crystal  symmetry  case  theory  remark  result
hafnium(IV) sulfide (HfS<sub>2</sub>)  P-3m1  cell parameters taken from PtS<sub>2</sub>  optB88-vdW  -  G<sub>H</sub> 56.53 GPa; isotropic Young's modulus in the Voigt–Reuss–Hill (VRH) scheme 144.1 GPa; stiffness matrix element C11 188.7 GPa; stiffness matrix element C12 52.32 GPa; stiffness matrix element C13 73.92 GPa; stiffness matrix element C33 178.7 GPa
Sr<sub>2</sub>BiI  Imma  -  SevenNet-0 (machine-learned potential)  -  G<sub>H</sub> 11.47 GPa; isotropic Young's modulus in the Voigt–Reuss–Hill (VRH) scheme 30.76 GPa; largest normal-mode wavenumber at the simulation cell's Brillouin-zone center 124.4 cm-1; E − E(R-3m ordering) 21.46 meV/atom; ν<sub>VRH</sub> 0.341; speed of sound (longitudinal, polycrystalline) 2.974 km/s
Y<sub>2</sub>Sn  P4/nmm  -  DFT-PBEsol  -  G<sub>H</sub> 37.61 GPa; isotropic Young's modulus in the Voigt–Reuss–Hill (VRH) scheme 93.71 GPa; stiffness matrix element C11 92.40 GPa; stiffness matrix element C12 45.20 GPa; stiffness matrix element C13 34.85 GPa; stiffness matrix element C33 145.1 GPa
Ba<sub>3</sub>CaS<sub>4</sub>  P4/mmm  cell parameters taken from Ba<sub>3</sub>CaSe<sub>4</sub>  DFT-r2SCAN  -  G<sub>H</sub> 21.89 GPa; isotropic Young's modulus in the Voigt–Reuss–Hill (VRH) scheme 52.04 GPa; stiffness matrix element C11 57.61 GPa; stiffness matrix element C12 14.86 GPa; stiffness matrix element C13 12.56 GPa
RbLiCrO<sub>4</sub>  P6<sub>3</sub>  -  DFT-r2SCAN  -  G<sub>H</sub> 16.34 GPa; isotropic Young's modulus in the Voigt–Reuss–Hill (VRH) scheme 42.01 GPa; stiffness matrix element C11 46.44 GPa; stiffness matrix element C12 22.88 GPa; stiffness matrix element C13 22.59 GPa
Ni4GeS4Se  R3m  -  PET-OMat-S (machine-learned potential)  -  G<sub>H</sub> 38.79 GPa; isotropic Young's modulus in the Voigt–Reuss–Hill (VRH) scheme 103.2 GPa; stiffness matrix element C11 163.4 GPa; stiffness matrix element C12 81.36 GPa; stiffness matrix element C13 78.91 GPa; stiffness matrix element C33 119.2 GPa
Sr<sub>3</sub>MgO<sub>4</sub>  Pm-3m  -  DFT-PBEsol  -  G<sub>H</sub> 65.46 GPa; isotropic Young's modulus in the Voigt–Reuss–Hill (VRH) scheme 161.7 GPa; stiffness matrix element C11 200.8 GPa; stiffness matrix element C12 52.13 GPa; stiffness matrix element C44 60.13 GPa
V4Rh4As3P  Pm  -  PET-OMat-S (machine-learned potential)  -  G<sub>H</sub> 75.01 GPa; isotropic Young's modulus in the Voigt–Reuss–Hill (VRH) scheme 196.0 GPa; ν<sub>VRH</sub> 0.306; speed of sound (longitudinal, polycrystalline) 5.636 km/s; transverse sound velocity v<sub>t</sub> of the polycrystalline aggregate 2.978 km/s; elastic Debye temperature θ<sub>D</sub> 408.8 K
WTa<sub>5</sub>Al<sub>2</sub>  P-4m2  -  EAM (force field)  -  G<sub>H</sub> 60.05 GPa; isotropic Young's modulus in the Voigt–Reuss–Hill (VRH) scheme 161.3 GPa; stiffness matrix element C11 309.2 GPa; stiffness matrix element C12 111.1 GPa; stiffness matrix element C13 105.7 GPa; stiffness matrix element C33 281.2 GPa
NpPt2Ge2  I4/mmm  -  MACE-MPA-0 (machine-learned potential)  not the ground state  G<sub>H</sub> 25.47 GPa; isotropic Young's modulus in the Voigt–Reuss–Hill (VRH) scheme 71.35 GPa; stiffness matrix element C11 138.4 GPa; stiffness matrix element C12 90.02 GPa; stiffness matrix element C13 121.0 GPa; stiffness matrix element C33 189.3 GPa
CaAg<sub>2</sub>Se<sub>2</sub>  P-3m1  -  PET-OMAD-S (machine-learned potential)  -  G<sub>H</sub> 20.95 GPa; isotropic Young's modulus in the Voigt–Reuss–Hill (VRH) scheme 55.97 GPa; stiffness matrix element C11 89.51 GPa; stiffness matrix element C12 46.33 GPa; stiffness matrix element C13 40.08 GPa; stiffness matrix element C33 80.33 GPa
SrMoS<sub>3</sub>  Pm-3m  -  PET-MAD-S 1.6 (machine-learned potential)  -  G<sub>H</sub> 26.08 GPa; isotropic Young's modulus in the Voigt–Reuss–Hill (VRH) scheme 71.15 GPa; stiffness matrix element C11 125.4 GPa; stiffness matrix element C12 67.99 GPa; stiffness matrix element C44 24.47 GPa; ν<sub>VRH</sub> 0.364
YMnRh<sub>2</sub>  Pmmm  -  PET-OMat-S (machine-learned potential)  -  G<sub>H</sub> 53.37 GPa; isotropic Young's modulus in the Voigt–Reuss–Hill (VRH) scheme 139.4 GPa; largest normal-mode wavenumber at the simulation cell's Brillouin-zone center 212.4 cm-1; ν<sub>VRH</sub> 0.306; speed of sound (longitudinal, polycrystalline) 4.736 km/s; transverse sound velocity v<sub>t</sub> of the polycrystalline aggregate 2.503 km/s
In<sub>3</sub>ScO<sub>6</sub>  R-3  -  DFT-PBEsol  -  G<sub>H</sub> 60.14 GPa; isotropic Young's modulus in the Voigt–Reuss–Hill (VRH) scheme 160.4 GPa; stiffness matrix element C11 253.6 GPa; stiffness matrix element C12 118.5 GPa; stiffness matrix element C13 125.9 GPa
Sr<sub>4</sub>Sn<sub>3</sub>O<sub>10</sub>  I4/mmm  -  MACE-MPA-0 (machine-learned potential)  -  G<sub>H</sub> 74.68 GPa; isotropic Young's modulus in the Voigt–Reuss–Hill (VRH) scheme 188.0 GPa; stiffness matrix element C11 245.5 GPa; stiffness matrix element C12 61.04 GPa; stiffness matrix element C13 76.52 GPa; stiffness matrix element C33 249.6 GPa
Ti<sub>2</sub>TaNi  Ama2  -  SevenNet-0 (machine-learned potential)  -  G<sub>H</sub> 33.59 GPa; isotropic Young's modulus in the Voigt–Reuss–Hill (VRH) scheme 93.99 GPa; ν<sub>VRH</sub> 0.399; speed of sound (longitudinal, polycrystalline) 4.717 km/s; transverse sound velocity v<sub>t</sub> of the polycrystalline aggregate 1.933 km/s; elastic Debye temperature θ<sub>D</sub> 261.3 K
Y<sub>2</sub>Cd<sub>3</sub>Si<sub>2</sub>  C2/m  cell parameters taken from Y<sub>2</sub>Al<sub>3</sub>Si<sub>2</sub>  PET-OMat-S (machine-learned potential)  -  G<sub>H</sub> 55.38 GPa; isotropic Young's modulus in the Voigt–Reuss–Hill (VRH) scheme 144.4 GPa; ν<sub>VRH</sub> 0.304; speed of sound (longitudinal, polycrystalline) 5.271 km/s; transverse sound velocity v<sub>t</sub> of the polycrystalline aggregate 2.799 km/s; elastic Debye temperature θ<sub>D</sub> 347.9 K
In<sub>3</sub>Se<sub>3</sub>S  R-3m  -  SevenNet-0 (machine-learned potential)  -  G<sub>H</sub> 8.73 GPa; isotropic Young's modulus in the Voigt–Reuss–Hill (VRH) scheme 24.72 GPa; stiffness matrix element C11 64.68 GPa; stiffness matrix element C12 40.31 GPa; stiffness matrix element C13 38.79 GPa; stiffness matrix element C33 74.17 GPa
In<sub>3</sub>Al<sub>2</sub>PSb<sub>4</sub>  Cm  -  PET-OMat-S+D3(BJ) (machine-learned potential)  -  G<sub>H</sub> 23.66 GPa; isotropic Young's modulus in the Voigt–Reuss–Hill (VRH) scheme 61.23 GPa; ν<sub>VRH</sub> 0.294; Vickers hardness (empirical model) 3.572 GPa; speed of sound (longitudinal, polycrystalline) 4.009 km/s; transverse sound velocity v<sub>t</sub> of the polycrystalline aggregate 2.165 km/s
Mg2MnWO6  No. 14  -  PET-OMat-S (machine-learned potential)  -  G<sub>H</sub> 61.54 GPa; isotropic Young's modulus in the Voigt–Reuss–Hill (VRH) scheme 159.6 GPa; largest normal-mode wavenumber at the simulation cell's Brillouin-zone center 770.6 cm-1; ν<sub>VRH</sub> 0.297; speed of sound (longitudinal, polycrystalline) 6.116 km/s; transverse sound velocity v<sub>t</sub> of the polycrystalline aggregate 3.287 km/s
In<sub>4</sub>GaAs<sub>5</sub>  I-4  -  PET-OMat-S (machine-learned potential)  -  G<sub>H</sub> 26.95 GPa; isotropic Young's modulus in the Voigt–Reuss–Hill (VRH) scheme 68.60 GPa; stiffness matrix element C11 80.27 GPa; stiffness matrix element C12 31.82 GPa; stiffness matrix element C13 38.54 GPa; stiffness matrix element C33 74.71 GPa
Ti<sub>2</sub>Mn<sub>2</sub>Ir<sub>2</sub>GaAl  P-4m2  -  DFT-PBEsol  -  G<sub>H</sub> 106.9 GPa; isotropic Young's modulus in the Voigt–Reuss–Hill (VRH) scheme 276.7 GPa; stiffness matrix element C11 380.1 GPa; stiffness matrix element C12 120.0 GPa; stiffness matrix element C13 170.8 GPa; stiffness matrix element C33 330.5 GPa
BeCd<sub>3</sub>Zn<sub>6</sub>S<sub>10</sub>  Pm  -  PET-MAD-S 1.6+D3(BJ) (machine-learned potential)  -  G<sub>H</sub> 27.29 GPa; isotropic Young's modulus in the Voigt–Reuss–Hill (VRH) scheme 72.77 GPa; ν<sub>VRH</sub> 0.333; speed of sound (longitudinal, polycrystalline) 5.016 km/s; transverse sound velocity v<sub>t</sub> of the polycrystalline aggregate 2.508 km/s; elastic Debye temperature θ<sub>D</sub> 307.2 K
Ag<sub>9</sub>Li  Pmmm  -  GFN1-xTB (tight binding)  -  G<sub>H</sub> 18.92 GPa; isotropic Young's modulus in the Voigt–Reuss–Hill (VRH) scheme 52.63 GPa; ν<sub>VRH</sub> 0.391; speed of sound (longitudinal, polycrystalline) 3.480 km/s; transverse sound velocity v<sub>t</sub> of the polycrystalline aggregate 1.474 km/s; elastic Debye temperature θ<sub>D</sub> 187.1 K
SiCl4  I-43m  -  PET-OMat-S+D3(BJ) (machine-learned potential)  -  G<sub>H</sub> 3.01 GPa; isotropic Young's modulus in the Voigt–Reuss–Hill (VRH) scheme 7.27 GPa; stiffness matrix element C11 6.02 GPa; stiffness matrix element C12 3.19 GPa; stiffness matrix element C44 4.97 GPa; ν<sub>VRH</sub> 0.207
Ta<sub>2</sub>Ir<sub>5</sub>Rh  Amm2  -  PET-OMat-S (machine-learned potential)  -  G<sub>H</sub> 160.8 GPa; isotropic Young's modulus in the Voigt–Reuss–Hill (VRH) scheme 414.2 GPa; ν<sub>VRH</sub> 0.288; speed of sound (longitudinal, polycrystalline) 5.241 km/s; transverse sound velocity v<sub>t</sub> of the polycrystalline aggregate 2.859 km/s; elastic Debye temperature θ<sub>D</sub> 384.6 K
NbCrPt<sub>6</sub>  P-6m2  -  MACE-MPA-0 (machine-learned potential)  -  G<sub>H</sub> 83.34 GPa; isotropic Young's modulus in the Voigt–Reuss–Hill (VRH) scheme 223.5 GPa; stiffness matrix element C11 384.0 GPa; stiffness matrix element C12 184.8 GPa; stiffness matrix element C13 153.7 GPa; stiffness matrix element C33 357.6 GPa
HfTaSiGe  P2<sub>1</sub>/m  -  PET-OMat-S (machine-learned potential)  -  G<sub>H</sub> 54.38 GPa; isotropic Young's modulus in the Voigt–Reuss–Hill (VRH) scheme 145.2 GPa; ν<sub>VRH</sub> 0.335; speed of sound (longitudinal, polycrystalline) 4.410 km/s; transverse sound velocity v<sub>t</sub> of the polycrystalline aggregate 2.196 km/s; elastic Debye temperature θ<sub>D</sub> 285.6 K
Li2MgCdP2  P-4m2  -  MACE-MPA-0+D3(BJ) (machine-learned potential)  -  G<sub>H</sub> 37.70 GPa; isotropic Young's modulus in the Voigt–Reuss–Hill (VRH) scheme 95.02 GPa; stiffness matrix element C11 118.4 GPa; stiffness matrix element C12 36.93 GPa; stiffness matrix element C13 42.78 GPa; stiffness matrix element C33 112.4 GPa
triiodoborane (BI<sub>3</sub>)  P6<sub>3</sub>/m  under an applied pressure of 8 GPa  rev-vdW-DF2  -  G<sub>H</sub> 25.22 GPa; isotropic Young's modulus in the Voigt–Reuss–Hill (VRH) scheme 64.44 GPa; stiffness matrix element C11 97.95 GPa; stiffness matrix element C12 29.98 GPa; stiffness matrix element C13 26.41 GPa
Na<sub>4</sub>Li<sub>4</sub>HfZrO<sub>8</sub>  P-1  -  MACE-MPA-0 (machine-learned potential)  -  G<sub>H</sub> 38.57 GPa; isotropic Young's modulus in the Voigt–Reuss–Hill (VRH) scheme 96.31 GPa; ν<sub>VRH</sub> 0.248; speed of sound (longitudinal, polycrystalline) 5.494 km/s; transverse sound velocity v<sub>t</sub> of the polycrystalline aggregate 3.178 km/s; elastic Debye temperature θ<sub>D</sub> 452.5 K
AuNi<sub>2</sub>InSb  P3m1  -  PET-OMat-S (machine-learned potential)  -  G<sub>H</sub> 34.56 GPa; isotropic Young's modulus in the Voigt–Reuss–Hill (VRH) scheme 93.84 GPa; stiffness matrix element C11 158.3 GPa; stiffness matrix element C12 102.2 GPa; stiffness matrix element C13 74.92 GPa; stiffness matrix element C33 169.8 GPa